DFT results

At the PBEsol (partly with r²SCAN force constants) + T-matrix and Boltzmann transport level, the point defect Sn_As in cubic InAs (F-43m, #216) (charge state +1, 2 unpaired electrons, free-carrier scattering neglected, defect concentration 1 × 10²⁰ cm⁻³) (remark: the same calculation in r2SCAN missed its lab check on dopants that give free carriers; the defect's scattering is probably a little low; leaves out scattering by the defect's spin or reorientation; rough, as its electronic state depends on the k-points; the host's gap nearly or wholly closes in this functional) shows a lattice thermal conductivity at 300 K with defect scattering from force-constant changes only of 11.8 W m⁻¹ K⁻¹.

According to HSE06 (partly with r²SCAN force constants) + T-matrix and Boltzmann transport, H on Te's site in ZnTe (F-43m) (charge +1, H relaxed off the site, like an interstitial beside a vacancy, no free-carrier scattering, 1e20 defects/cm³) (remark: the same calculation in r2SCAN missed its lab check on dopants that give free carriers) has a κ_lat at 300 K with the defects modeled as pure mass disorder of 14.1 W m⁻¹ K⁻¹.